formula & symmetry & system & theory & result \\
\hline
4H-carborundum & - & (0001) plane strained biaxially by -3.6% & r²SCAN & energy relative to the unstrained cell 57.13 meV/atom; mean in-plane stress, positive in tension -26.27 GPa \\
SnLiBr$_{3}$ & P2$_{1}$/m & under +1.12% shear between [100] and [010] & CHGNet 0.3.0 (machine-learned potential) & energy relative to the unstrained cell 0.021 meV/atom; shear stress 0.012 GPa \\